HSE gives Mg substituting for Hf in a stack of amorphous HfO2 sandwiched between TiN(001) electrodes (2.4 Å from the electrode's outer plane at interface 1, at a site bonded to 1 N + 5 O, 8.6×10¹³ per cm²) (remark: one site in one model) a ΔN_Bader of the electrode due to the defect (positive for electrons gained) of -0.91 and an atoms-in-molecules (AIM) net charge on the magnesium atom of 1.76 e.
GGA-PBEsol predicts that Al replacing Si in a stack of amorphous HfO2 and amorphous SiO2 between TiN(001) electrodes, O excess 1.7 nm⁻² (2.9 Å from the electrode's outer plane at interface 2 (with the amorphous SiO2), at a site bonded to 4 O, 8.6×10¹³ per cm²) (remark: one site in one model) has a ΔN_Bader of the electrode due to the defect (positive for electrons gained) of -0.35 and an atoms-in-molecules (AIM) net charge on the aluminum atom of 2.53 e.
r²SCAN gives an extra B atom at an interstitial site in an amorphous Al2O3 stack between TiN(001) electrodes, O-enriched by 5.2 per nm² (2.5 Å from the electrode's outer plane at interface 1, 8.6×10¹³ per cm²) (remark: one site in one model) a ΔN_Bader of the electrode due to the defect (positive for electrons gained) of 1.03, a minimum bond length at the B atom (B–O bond) of 1.350 angstrom and an atoms-in-molecules (AIM) net charge on the boron atom of 2.43 e.